low-density amorphous structure of InGaZnO4 at 5.53 grams per cubic centimetre, Ga atom (bonded to 4 O; 3.51 Å from the defect) at an O vacancy holding one H (charge -1; as H on metal; the missing O was bonded to 1 Ga and 2 Zn; nearest metals Ga at 1.8 Å, Zn at 2.1 Å, Zn at 2.6 Å, In at 2.9 Å and Ga at 3.1 Å) by r2SCAN meta-GGA (remark: such values missed their lab check; a learned potential made the glass; the structure isn't a minimum in HSE06; it may ionize in a larger cell; metals trap two of the electrons, and in HSE06 such forms are almost never as stable as charge +1; includes a lasting rearrangement of the glass) => ⁷¹Ga NMR quadrupolar coupling parameter C_Q -20.4 MHz, asymmetry parameter of the nuclear quadrupole interaction 0.42